Computed values

LDA+U gives BaCrO4 (barium chromate) (Cmcm) (remark: doubtful) a reciprocal of the direction-averaged inverse hole effective mass of 7.090 mₑ.
GGA-PBEsol predicts that BaAuSbTe3 (P21/m) (remark: doubtful: the gap is so narrow that the bands may be inverted) has a reciprocal of the direction-averaged inverse hole effective mass of 0.813 mₑ.
GGA-PBEsol predicts that AgCuAl2Se4 (I-42m) has a reciprocal of the direction-averaged inverse hole effective mass of 0.249 mₑ, a Hill-averaged shear modulus G_H of 22.34 GPa, an isotropic Young's modulus in the Voigt–Reuss–Hill (VRH) scheme of 60.43 GPa, a single-crystal elastic constant C11 of 87.02 GPa and a single-crystal elastic constant C12 of 60.71 GPa.
GGA-PBEsol predicts that CsNaPo (P4/nmm) has a reciprocal of the direction-averaged inverse hole effective mass of 0.723 mₑ, a Hill-averaged shear modulus G_H of 7.04 GPa, an isotropic Young's modulus in the Voigt–Reuss–Hill (VRH) scheme of 18.23 GPa, a single-crystal elastic constant C11 of 26.42 GPa and a single-crystal elastic constant C12 of 6.22 GPa.
r²SCAN predicts that TlTaF6 (R-3m) has a reciprocal of the direction-averaged inverse hole effective mass of 1.421 mₑ.
HSE gives Cd2HgZnS4 (I-42m) a reciprocal of the direction-averaged inverse hole effective mass of 0.337 mₑ.
MS1 gives HgZn2Te3 (I-4m2) a reciprocal of the direction-averaged inverse hole effective mass of 0.107 mₑ.
GGA-PBEsol gives Na4NiPdCr2F14 (C2/m) (remark: doubtful: the cells may be in different spin or electronic states, so their differences needn't come from the stated change) a reciprocal of the direction-averaged inverse hole effective mass of 5.225 mₑ and a Na2NiCrF7–Na2PdCrF7 mixing energy (Imma endmembers as reference) of -1.393 meV atom⁻¹.
r²SCAN gives In2Ga7BN10 (P1) a reciprocal of the direction-averaged inverse hole effective mass of 0.407 mₑ and an InGa4N5–InB4N5 mixing energy (Cm endmembers as reference) of 49.68 meV atom⁻¹.
r²SCAN predicts that LaYCu2S2Te2 (Pc) has a reciprocal of the direction-averaged inverse hole effective mass of 0.379 mₑ, a Hill-averaged shear modulus G_H of 31.76 GPa, an isotropic Young's modulus in the Voigt–Reuss–Hill (VRH) scheme of 82.03 GPa, an YCuSTe–LaCuSTe mixing energy (P21/c endmembers as reference) of 7.218 meV atom⁻¹, a VRH Poisson's ratio of 0.291 and a longitudinal sound speed in the polycrystalline material of 4.190 km s⁻¹.
GGA-PBEsol gives YAgS2 (P2/m) a reciprocal of the direction-averaged inverse hole effective mass of 0.413 mₑ, a Hill-averaged shear modulus G_H of 22.99 GPa, an isotropic Young's modulus in the Voigt–Reuss–Hill (VRH) scheme of 61.39 GPa, a VRH Poisson's ratio of 0.335 and a longitudinal sound speed in the polycrystalline material of 4.368 km s⁻¹.
optPBE-vdW predicts that RbCdSbBr5Cl (P1) (remark: doubtful: it relaxed to a cell whose proportions differ from the given one's by over 8%) has a reciprocal of the direction-averaged inverse hole effective mass of 3.841 mₑ and a RbCdSbCl6–RbCdSbBr6 mixing energy (P312 endmembers as reference) of -1.288 meV atom⁻¹.
r2SCAN+D3(BJ) predicts that a 2D slab of MgMn2O8 (P-3m1) (1 ML) has a reciprocal of the direction-averaged inverse hole effective mass of 2.052 mₑ.
GGA-PBEsol gives Sr2La3ScSn2O12 (R3) (remark: doubtful) a reciprocal of the direction-averaged inverse hole effective mass of 2.957 mₑ.
WC predicts that K5LiSbAs (R3m) (remark: doubtful) has a reciprocal of the direction-averaged inverse hole effective mass of 1.272 mₑ.
r2SCAN+D3(BJ) predicts that In3GaTe3Se (Pm) has a reciprocal of the direction-averaged inverse hole effective mass of 0.246 mₑ and an In3GaSe4–In3GaTe4 mixing energy (R3m endmembers as reference) of 19.20 meV atom⁻¹.
r2SCAN+rVV10 predicts that Pb4SnS5 (I4/m) (remark: doubtful: the gap is so narrow that the bands may be inverted) has a reciprocal of the direction-averaged inverse hole effective mass of 0.105 mₑ.
r2SCAN+rVV10 gives CsTaP2O8 (C2/m) (remark: doubtful) a reciprocal of the direction-averaged inverse hole effective mass of 4.159 mₑ.
HSE predicts that Ca3Y3AsP2S3 (Cm) has a reciprocal of the direction-averaged inverse hole effective mass of 0.429 mₑ, a Hill-averaged shear modulus G_H of 48.04 GPa, an isotropic Young's modulus in the Voigt–Reuss–Hill (VRH) scheme of 116.7 GPa, a CaYAsS–CaYPS mixing energy (R3m endmembers as reference) of 1.144 meV atom⁻¹, a VRH Poisson's ratio of 0.215 and a longitudinal sound speed in the polycrystalline material of 6.029 km s⁻¹.
PBEsol+D3(BJ) predicts that BaAl2S4 (barium thioaluminate) (I422) has a reciprocal of the direction-averaged inverse hole effective mass of 1.635 mₑ.
LDA gives a 2D slab of ZrSn2S6 (P-31m) (N = 3 layers) a reciprocal of the direction-averaged inverse hole effective mass of 1.413 mₑ.
rev-vdW-DF2 predicts that a sheet of HfSSe (C2/c) (2 layers) has a reciprocal of the direction-averaged inverse hole effective mass of 0.220 mₑ.
HSE gives Zn2CuGaS4 (I-42m) a reciprocal of the direction-averaged inverse hole effective mass of 0.564 mₑ.
BLYP predicts that NaNbRhIn (F-43m) (remark: doubtful) has a reciprocal of the direction-averaged inverse hole effective mass of 0.317 mₑ.
vdW-DF predicts that Pb2SnSSe2 (Imm2) (remark: doubtful: the gap is so narrow that the bands may be inverted) has a reciprocal of the direction-averaged inverse hole effective mass of 0.098 mₑ.
rVV10 gives a 2D slab of H3CdSI3 (P1) (1 ML) a reciprocal of the direction-averaged inverse hole effective mass of 1.117 mₑ.
TASK gives NaCaP (F-43m) (remark: doubtful) a reciprocal of the direction-averaged inverse hole effective mass of 3.619 mₑ.
HLE16 gives SnCdHg2Se4 (I-42m) a reciprocal of the direction-averaged inverse hole effective mass of 1.082 mₑ.
TASK predicts that AgAlSiTe2Se2 (C2) (remark: doubtful) has a reciprocal of the direction-averaged inverse hole effective mass of 1.060 mₑ.
LDA predicts that CrAsTe (P213) has a reciprocal of the direction-averaged inverse hole effective mass of 0.369 mₑ and a highest spin moment of any atom of 3.275 μ_B.
r²SCAN gives Ac2La4O8IBr (I4/mmm) a reciprocal of the direction-averaged inverse hole effective mass of 1.760 mₑ and an AcLa2O4I–AcLa2O4Br mixing energy (P4/mmm endmembers as reference) of 0.793 meV atom⁻¹.
rVV10 gives a 2D slab of SnTeS4 (C2/m) (N = 2 layers) a reciprocal of the direction-averaged inverse hole effective mass of 0.586 mₑ.